First-principles data

According to r2SCAN, interstitial F at the Σ7 (321)[-111] symmetric tilt grain boundary in CsCl-type NiAl (solute coverage of 1.09 nm⁻²) (remark: not checked against measurements) has a segregation energy from the same sort of site in bulk NiAl (negative if bound) at the most stable site of -1.88 eV.